reaction Mo(acac)* + H* → Mo* + Hacac* on Mo(321), Hacac: acetylacetone (enol), acac: acetylacetonate by harmonic transition-state theory on rev-vdW-DF2 (remark: this method missed its lab check on barriers; a much lower path may exist; only an estimate, as no saddle converged) -> log10 of the forward reaction rate per site in s⁻¹ at unit coverages and 200 °C -14.3, log10 of the forward reaction rate per site in s⁻¹ at unit coverages and 300 °C -9.3, log10 of the forward reaction rate per site in s⁻¹ at unit coverages and 400 °C -5.7, log10 of the reverse rate constant in s⁻¹ at 300 °C, per site at unit coverages 2.5
the reaction RuO(hfac)* → Ru(hfac)* + O* on Ru(0001), hfac: hexafluoroacetylacetonate by harmonic transition-state theory on r2SCAN+rVV10//rev-vdW-DF2 (remark: the same calculation in rev-vdW-DF2 missed its lab check on barriers) -> log10 k_fwd (s⁻¹) at 200 °C 8.4, log10 k_fwd (s⁻¹) at 300 °C 9.1, log10 k_fwd (s⁻¹) at 400 °C 9.6, log10 of the reverse rate constant in s⁻¹ at 300 °C, per site at unit coverages 6.1